DFT results

r2SCAN run on O7Sb2Zr2 [P4_2/ncm] finished: G-modulus = 55 GPa, Young's modulus E = 148 GPa
r2SCAN run on BaSn2 intermetallic [R-3m] finished: G-modulus = 24 GPa, Young's modulus E = 59 GPa
PBEsol run on NbV3Cr4Al4 intermetallic [P-3m1] finished: G-modulus = 56 GPa, Young's modulus E = 150 GPa
r²SCAN+rVV10 run on CuS2 [P-421m] finished: G-modulus = 22 GPa, Young's modulus E = 55 GPa
r2SCAN run on As2FePdSe2 [P2_1] finished: G-modulus = 85 GPa, Young's modulus E = 208 GPa
r2SCAN run on SrCuF4 [I4/mcm] finished: G-modulus = 28 GPa, Young's modulus E = 74 GPa
r2SCAN run on TlAuS2 (thallium gold sulfide) [P4/mbm] finished: G-modulus = 12 GPa, Young's modulus E = 33 GPa
PBEsol run on WMoO6 (tungsten molybdenum oxide) [Fm-3m] finished: G-modulus = 116 GPa, Young's modulus E = 296 GPa
r2SCAN run on BeCN2 [Cc] finished: G-modulus = 136 GPa, Young's modulus E = 326 GPa
r2SCAN run on CaY2H6 (calcium yttrium hydride) [Immm] finished: G-modulus = 50 GPa, Young's modulus E = 121 GPa
PBEsol run on BaCoN (barium cobalt nitride) [Cmcm] finished: G-modulus = 22 GPa, Young's modulus E = 59 GPa
r2SCAN run on ZrTi2Ru intermetallic [F-43m] finished: G-modulus = 45 GPa, Young's modulus E = 123 GPa
PBEsol run on Co4GeSi [Pbam] finished: G-modulus = 90 GPa, Young's modulus E = 239 GPa
r2SCAN run on MnIr2Ga2 intermetallic [P-3m1] finished: G-modulus = 58 GPa, Young's modulus E = 157 GPa
r2SCAN run on magnesium dimolybdate [R-3] finished: G-modulus = 17 GPa, Young's modulus E = 37 GPa
r²SCAN+rVV10 run on AgMn2InTe4 (silver manganese indium telluride) [I-42m] finished: G-modulus = 12 GPa, Young's modulus E = 34 GPa